Computed values

* tetragonal CrRh (P4/mmm): r2SCAN meta-GGA average DOS within approximately ±0.4 eV of the Fermi level 0.966 states/eV per atom